Computed values

We ran LAK ΔSCF on r²SCAN geometries on a Zn atom (neighbours O at 1.92, 1.93 and 2.12 Å; H at 1.63 Å; nearest metal Ga at 3.03 Å; 1.63 Å from the defect) at interstitial H (charge -1; as H on metal; nearest metals Zn at 1.6 Å, In at 1.8 Å, In at 3.4 Å, In at 3.4 Å and Zn at 3.4 Å) in amorphous InGaZnO$_{4}$ quenched at 3 K/ps (remark: not checked against measurements; a learned potential made the glass; usually not the lowest form at this charge; includes a lasting rearrangement of the glass; without the cell's charged background, about 0.2 eV higher per unit of positive charge) and found that its ΔBE(Zn 2p) relative to the Zn mean in the defect-free film is -0.25 eV.